First-principles data

r²SCANh run on HgZn15O16 [Cm] finished: net magnetic moment μ = 0.0 μ_B/atom